DFT (r2SCAN) gives BaCaAl4Se4Te4 in C222 (+1.5% uniaxial strain along [010], other dimensions held) a mean nearest-neighbour distance of 2.605 angstrom, a minimum first-shell distance around Al of 2.386 angstrom and a d_max from Al to its first coordination shell of 2.659 angstrom.
MS-B86bl gives Ti5Ir in C2/m, #12 a calculated VBM–CBM gap of 0.00 eV.